{"formula": "Sc2SSeTe", "sg": "Pm", "xc": "r2SCAN+D3(BJ)", "E_form [eV per atom]": -1.83}
{"formula": "rhombohedral CBrN", "sg": "R3m", "measured": "CBrN (Pmmn): formation enthalpy = 33.58 kcal/mol (298 K)", "xc": "rVV10", "E_form [eV per atom]": 0.30}
{"formula": "Ti5Ga", "sg": "Cmmm", "xc": "SOGGA11", "E_form [eV per atom]": -0.18}
{"formula": "rhombohedral manganese chromium gallium sulfide (Mn2Cr3GaS8)", "sg": "R-3m", "xc": "DFT-PBEsol", "remark": "not the ground state", "E_form [eV per atom]": -0.66}
{"formula": "orthorhombic ordered K2Na0.25Li0.75P", "sg": "Imm2", "xc": "MS0", "remark": "doubtful: it includes the strain energy of another functional's geometry", "E_form [eV per atom]": -0.38}
{"formula": "orthorhombic intermetallic IrNi6AgAl8", "sg": "Cmmm", "xc": "DFT-r2SCAN", "remark": "doubtful: it includes the strain energy of another functional's geometry", "E_form [eV per atom]": -0.64}
{"formula": "monoclinic zinc molybdenum oxide (ZnMoO4)", "sg": "C2/c", "measured": "ZnMoO4 (P-1): formation enthalpy = -1139.7 kJ/mol", "xc": "r2SCAN+rVV10", "E_form [eV per atom]": -1.98}
{"formula": "BaSrZnBi2", "sg": "Cmc21", "xc": "MACE-MPA-0 (machine-learned potential)", "E_form [eV per atom]": -0.71}